r²SCAN run on TaSi4C5 (P3m1), neutral C-on-Si antisite (site 3 of 4), 40-site supercell, all Δμ = 0 relative to the elemental phases finished: formation energy = 4.3 eV
MACE-MPA-0 (machine-learned potential) run on rock-salt HfC (Fm-3m), neutral Hf vacancy, 32-atom cell, C-rich finished: formation energy = 6.0 eV
LAK run on TaNbMo2Al12 (Pmmm), neutral Al vacancy (site 3 of 6), 32-atom cell, from the pure elements (remark: doubtful: it includes the strain energy of another functional's geometry) finished: formation energy = 1.1 eV
RPBE run on ZrOSe (P4/nmm), neutral H in an interstitial position, 24-site supercell, all Δμ = 0 relative to the elemental phases (remark: doubtful: it includes the strain energy of another functional's geometry) finished: formation energy = 2.2 eV